First-principles data

When F/Si(111), coverage 11.7 F nm⁻², adsorbed on the clean 2×2 adatom/rest-atom reconstruction (1.53 nm² supercell) is calculated with r²SCAN+rVV10 (remark: a rebuilt layer, which a real surface needn't reach; this method missed its lab check on level shifts), the valence band edge of the top half of the slab, referenced to the vacuum level is -6.67 eV and the LUMO level of the upper half of the slab relative to vacuum is -5.48 eV.
We ran HSE06//r²SCAN+rVV10 on NH$_2$/H-terminated GaN(10$\bar{1}$0) (NH$_2$ on every top Ga, H on every top N) with 6.1 NH$_2$ nm⁻² exchanged for Cl (0.99 nm² supercell) and found that its valence band edge of the top half of the slab, referenced to the vacuum level is -7.68 eV and its LUMO level of the upper half of the slab relative to vacuum is -4.48 eV.
When the Ge(111) surface with each top-layer Ge bonded to one Cl, after 1.6 O/nm² are adsorbed (1.25 nm² supercell) is calculated with r²SCAN+rVV10 (remark: a rebuilt layer, which a real surface needn't reach; this method missed its lab check on level shifts), the valence band edge of the top half of the slab, referenced to the vacuum level is -6.26 eV and the LUMO level of the upper half of the slab relative to vacuum is -5.48 eV.
We ran r²SCAN+rVV10 on initially bare InP(110), after adsorbing 10.9 H per nm² (1.47 nm² cell) (remark: a rebuilt layer, which a real surface needn't reach; this method missed its lab check on level shifts) and found that its valence band edge of the top half of the slab, referenced to the vacuum level is -4.67 eV and its LUMO level of the upper half of the slab relative to vacuum is -2.75 eV.
When rearranged bare monoclinic ZrO$_2$(001) after adsorption of 5.6 HF/nm² (1.07 nm² supercell) is calculated with HSE06//r²SCAN+rVV10 (remark: a rebuilt layer, which a real surface needn't reach), the valence band edge of the top half of the slab, referenced to the vacuum level is -8.27 eV and the LUMO level of the upper half of the slab relative to vacuum is -2.48 eV.
We ran r²SCAN+rVV10 on fluorinated anatase TiO2(101), with 5.2 terminal F and 5.2 bridging F per nm², after adsorbing 5.2 HF per nm² (1.16 nm² supercell) (remark: a rebuilt layer, which a real surface needn't reach) and found that its valence band edge of the top half of the slab, referenced to the vacuum level is -9.19 eV and its LUMO level of the upper half of the slab relative to vacuum is -6.30 eV.
When Br-substituted H/4H-SiC(000$\bar{1}$) (one H atop each outermost C, 1.0 H per nm² replaced) (0.98 nm² supercell) is calculated with r²SCAN+rVV10 (remark: on the hexagonally stacked one of this polytype's two terraces; this method missed its lab check on level shifts), the valence band edge of the top half of the slab, referenced to the vacuum level is -4.57 eV and the LUMO level of the upper half of the slab relative to vacuum is -1.78 eV.
When the clean hexagonal La$_2$O$_3$(0001) surface after substitution of 3.3 O nm⁻² by 2 Cl each (1.20 nm² supercell) is calculated with HSE06//r²SCAN+rVV10 (remark: a rebuilt layer, which a real surface needn't reach), the valence band edge of the top half of the slab, referenced to the vacuum level is -8.09 eV and the LUMO level of the upper half of the slab relative to vacuum is -3.25 eV.
When TiO$_2$-terminated tetragonal SrTiO$_3$(001), initially bare, with 2.5 O per nm² each replaced by 2 Br (1.21 nm² supercell) is calculated with r²SCAN+rVV10 (remark: a rebuilt layer, which a real surface needn't reach), the valence band edge of the top half of the slab, referenced to the vacuum level is -7.50 eV and the LUMO level of the upper half of the slab relative to vacuum is -5.46 eV.
We ran HSE06//r²SCAN+rVV10 on initially bare rutile SnO2(110), after replacing 1.6 O per nm² by S (1.29 nm² supercell) (remark: sensitive to the slab's thickness) and found that its valence band edge of the top half of the slab, referenced to the vacuum level is -7.62 eV and its LUMO level of the upper half of the slab relative to vacuum is -6.25 eV.
We ran r²SCAN+rVV10 on β-Si3N4(10-10) with 4.5 NH2 and 4.5 NH per nm², after adsorbing 1.5 HF per nm² (1.32 nm² cell) and found that its valence band edge of the top half of the slab, referenced to the vacuum level is -4.92 eV and its LUMO level of the upper half of the slab relative to vacuum is -0.66 eV.